Simulation summary

crystal	space group	case	method	result
SnGe<sub>4</sub>S<sub>2</sub>Se<sub>3</sub>	R3m	(10-10) plane strained biaxially by +2%	r2SCAN+rVV10	calculated VBM–CBM gap 0.20 eV
Mo<sub>2</sub>Ni	Fm-3m	-	DFT-PBE	DOS near E<sub>F</sub> (about ±0.2 eV) 1.299 states/eV per atom; average v<sub>F</sub> 3.495 10⁵ m/s
GaNi<sub>2</sub>Sb	Pmn2<sub>1</sub>	(001) plane strained biaxially by +3.6%	DFT-PBEsol	cell length a 3.800 Å; lattice parameter b 5.701 Å; unit-cell parameter c 5.443 Å; ρ 8.699 g/cm³; mean NN distance 2.459 Å; shortest bond length from Sb to its first coordination sphere 2.533 Å
HgBe3S3Se	P3m1	-	DFT-HSE06	calculated VBM–CBM gap 2.18 eV